Calculated properties

When CaBi₂F₁₂ (P-1) is calculated with r2SCAN+rVV10, the hole mass (at 12° from the normal to the bc plane) is 21 m_e and the hole mass (at 18° from [01−1]) is 39 m_e.

We ran r2SCAN+rVV10 on GeBr₂F₁₀ (P2₁/c) and found that its hole mass (at 19° from [101]) is 8.7 m_e and its hole mass (at 4° from [10−1]) is 23 m_e.

We ran r2SCAN+U on orthorhombic terbium manganite and found that its hole mass (along b) is 1.9 m_e, its hole mass (along a) is 2.6 m_e and its hole mass (along c) is 4.3 m_e.

When BaCaCuF₇ (P2₁/c) is calculated with DFT (r2SCAN), the hole mass (at 6° from a) is 10 m_e and the hole mass (at 6° from the normal to the ab plane) is 26 m_e.

When PdSiSe₃ (C2/m) is calculated with r2SCAN+rVV10, the hole mass (at 9° from the normal to the ab plane) is 0.94 m_e, the hole mass (at 9° from a) is 1.5 m_e and the hole mass (along b) is 2.0 m_e.

When Bi₄GeTe₇ (P-3m1) is calculated with r2SCAN+rVV10, the hole mass (in the ab plane) is 0.19 m_e and the hole mass (along c) is 2.0 m_e.

We ran r2SCAN+U on Li₂Mn₃TeO₈ (C2/c) and found that its hole mass (along b) is 2.7 m_e and its hole mass (at 2° from a) is 14 m_e.

We ran r2SCAN+rVV10 on AgP₁₀ (P-1) and found that its hole mass (at 19° from the normal to the ac plane) is 0.74 m_e, its hole mass (at 4° from [10−1]) is 1.9 m_e and its hole mass (at 30° from [110]) is 17 m_e.

We ran r2SCAN+rVV10 on AcSbS₃ (P2₁/m) and found that its hole mass (along a) is 0.45 m_e, its hole mass (normal to the ab plane) is 1.7 m_e and its hole mass (along b) is 2.2 m_e.

When Ba₃AsN (C2/m) is calculated with r2SCAN+rVV10, the hole mass (at 28° from the normal to the ab plane) is 0.23 m_e, the hole mass (at 2° from [10−1]) is 0.59 m_e and the hole mass (along b) is 0.68 m_e.

We ran r2SCAN+rVV10 on CsScSnCl6 (P312) and found that its hole mass (in the ab plane) is 13 m_e and its hole mass (along c) is 44 m_e.

We ran r2SCAN+rVV10 on ordered Mg₀.₄Hg₀.₂Zn₀.₄Se (I-4m2) and found that its hole mass (in the ab plane) is 0.64 m_e and its hole mass (along c) is 10 m_e.